crystal, method, Al-Cl separation at the saddle point for the dissociating bond [angstrom], "rigid-slab imaginary frequency at the first-order saddle point, given as a positive number [cm⁻¹]", transition-state net Bader charge of the adsorbate [e], zero-point energy correction to the forward activation energy [eV]
Al(CH3)Cl2* → Al(CH3)Cl* + Cl* step on the Al-terminated γ-TiAl(110) slab, rev-vdW-DF2, 3.21, 63, -1.33, -0.01